formula  system  functional  ⁶⁹Ga quadrupolar coupling constant CQ [MHz]  quadrupolar asymmetry parameter ηQ  atomic spin population (Voronoi partitioning) [electrons]  Ns↑ − Ns↓ in the atom's PAW sphere [electrons]  PAW-sphere p spin population of the atom [electrons]  d contribution to the site's PAW-sphere spin magnetisation [electrons]
hexagonal gallium(III) nitride  As substitutional on N adjacent to a Fe substitutional on Ga (As_N–Fe_Ga), charge -1, spin 2, about C1 symmetry, nucleus: Ga with 4 N at 1.90 to 1.96 Å, 3.23 Å from the atom with the most spin  HSE06  -13.1  0.45  0.007  0.002  0.003  0.003